First-principles data

## ordered CdS0.5Se0.25Te0.25 (space group P-4m2, no. 115)
r²SCAN results
C33: 61.89 GPa
C44: 21.41 GPa
Poisson's ratio ν_H in the Hill approximation: 0.366
longitudinal sound speed in the polycrystalline material: 3.744 km/s
speed of sound (shear waves, polycrystal): 1.719 km/s
θ_D from elastic constants: 188.6 K

## Cs2ScBr5 (space group P4/mmm, no. 123)
r²SCAN results
C33: 43.10 GPa
C44: 5.53 GPa
Poisson's ratio ν_H in the Hill approximation: 0.259
longitudinal sound speed in the polycrystalline material: 2.330 km/s
speed of sound (shear waves, polycrystal): 1.328 km/s
θ_D from elastic constants: 127.5 K

## Sr2Zr2N5 (space group P4/mmm, no. 123)
GGA-PBEsol results
C33: 152.3 GPa
C44: 48.94 GPa
Poisson's ratio ν_H in the Hill approximation: 0.350
longitudinal sound speed in the polycrystalline material: 5.862 km/s
speed of sound (shear waves, polycrystal): 2.813 km/s
θ_D from elastic constants: 373.4 K

## V2MoTiN4 (space group P-6m2, no. 187)
r²SCAN results
C33: 751.0 GPa
C44: 219.4 GPa
Poisson's ratio ν_H in the Hill approximation: 0.237
longitudinal sound speed in the polycrystalline material: 9.487 km/s
speed of sound (shear waves, polycrystal): 5.569 km/s
θ_D from elastic constants: 875.6 K

## Hf2Ir3CuSi4 (space group P-4m2)
r²SCAN results
C33: 291.5 GPa
C44: 57.06 GPa
Poisson's ratio ν_H in the Hill approximation: 0.391
longitudinal sound speed in the polycrystalline material: 4.718 km/s
speed of sound (shear waves, polycrystal): 2.000 km/s
θ_D from elastic constants: 271.2 K

## NaScTe2 (space group P6_3/mmc, no. 194)
r²SCAN results
C33: 61.89 GPa
C44: 9.51 GPa
Poisson's ratio ν_H in the Hill approximation: 0.297
longitudinal sound speed in the polycrystalline material: 3.561 km/s
speed of sound (shear waves, polycrystal): 1.914 km/s
θ_D from elastic constants: 206.1 K

## SnSi4C5 (space group P3m1)
GGA-PBEsol results
C33: 487.6 GPa
C44: 123.1 GPa
Poisson's ratio ν_H in the Hill approximation: 0.196
Vickers hardness (empirical model): 22.81 GPa
longitudinal sound speed in the polycrystalline material: 9.702 km/s
speed of sound (shear waves, polycrystal): 5.966 km/s

## BaLuTe2F (space group P4/mmm, no. 123)
r²SCAN results
C33: 139.0 GPa
C44: 18.40 GPa
Poisson's ratio ν_H in the Hill approximation: 0.255
longitudinal sound speed in the polycrystalline material: 3.771 km/s
speed of sound (shear waves, polycrystal): 2.162 km/s
θ_D from elastic constants: 228.4 K

## Ca2TaIr4Si3 (space group P-4m2, no. 115)
r²SCAN results
C33: 252.7 GPa
C44: 64.92 GPa
Poisson's ratio ν_H in the Hill approximation: 0.325
longitudinal sound speed in the polycrystalline material: 4.834 km/s
speed of sound (shear waves, polycrystal): 2.463 km/s
θ_D from elastic constants: 316.6 K

## Ruddlesden-Popper Ba2ZrO4 (space group I4/mmm)
GGA-PBEsol results
C33: 204.2 GPa
C44: 44.84 GPa
Poisson's ratio ν_H in the Hill approximation: 0.286
longitudinal sound speed in the polycrystalline material: 5.684 km/s
speed of sound (shear waves, polycrystal): 3.113 km/s
θ_D from elastic constants: 404.5 K

## Ga3Al3P4Sb2 (space group P3m1)
r²SCAN results
C33: 156.6 GPa
C44: 38.31 GPa
Poisson's ratio ν_H in the Hill approximation: 0.246
Vickers hardness (empirical model): 6.669 GPa
longitudinal sound speed in the polycrystalline material: 5.774 km/s
speed of sound (shear waves, polycrystal): 3.353 km/s

## RaAgSF (space group P4/nmm, no. 129)
r²SCAN results
C33: 70.29 GPa
C44: 31.27 GPa
Poisson's ratio ν_H in the Hill approximation: 0.309
longitudinal sound speed in the polycrystalline material: 3.515 km/s
speed of sound (shear waves, polycrystal): 1.849 km/s
θ_D from elastic constants: 218.4 K

## Sc2AgGa2 (space group P4/mbm, no. 127)
HISS results
C33: 138.3 GPa
C44: 77.52 GPa
Poisson's ratio ν_H in the Hill approximation: 0.217
longitudinal sound speed in the polycrystalline material: 5.395 km/s
speed of sound (shear waves, polycrystal): 3.243 km/s
θ_D from elastic constants: 400.3 K

## RhPt8 (space group I4/mmm, no. 139)
GGA-PBEsol results
C33: 371.0 GPa
C44: 92.29 GPa
Poisson's ratio ν_H in the Hill approximation: 0.376
longitudinal sound speed in the polycrystalline material: 4.369 km/s
speed of sound (shear waves, polycrystal): 1.948 km/s
θ_D from elastic constants: 266.2 K

## BaZnBiH (space group P3m1, no. 156)
GGA-PBEsol results
C33: 52.15 GPa
C44: 32.10 GPa
Poisson's ratio ν_H in the Hill approximation: 0.215
longitudinal sound speed in the polycrystalline material: 3.334 km/s
speed of sound (shear waves, polycrystal): 2.009 km/s
θ_D from elastic constants: 230.6 K

## CaCdGa3 (space group I-4m2, no. 119)
r²SCAN results
C33: 136.6 GPa
C44: 35.64 GPa
Poisson's ratio ν_H in the Hill approximation: 0.254
longitudinal sound speed in the polycrystalline material: 4.267 km/s
speed of sound (shear waves, polycrystal): 2.450 km/s
θ_D from elastic constants: 294.2 K